DFT results

Sc3InAl2N6 (P-3m1), neutral aluminum-site vacancy, simulation box of 48 atoms; AK13 (remark: doubtful: the moment doesn't fit the electron count, so bands are partly filled on this k-mesh); net spin magnetisation per cell: 2.486 μB; maximum local spin moment: 0.285 μB
HgZn2SeTe2 (P3m1), Au substituting for Zn (site 2 of 4), 1 in 12; r²SCAN+D3(BJ)-ATM (remark: doubtful: the moment doesn't fit the electron count, so bands are partly filled on this k-mesh); net spin magnetisation per cell: 0.554 μB; maximum local spin moment: 0.046 μB